Simulation summary

formula	space group	system	functional	Bader charge of Mg (at the transition state) [e]	magnetic moment of Mg (at the transition state) [μB]	relaxation volume (at the transition state) [Å³]	shortest Mg-Nb distance (at the transition state) [Å]	shortest Mg-N distance (at the transition state) [Å]
Nb2N	P-31m	Mg migration by the interstitial mechanism	r2SCAN	1.28	0	15.8	2.26	2.68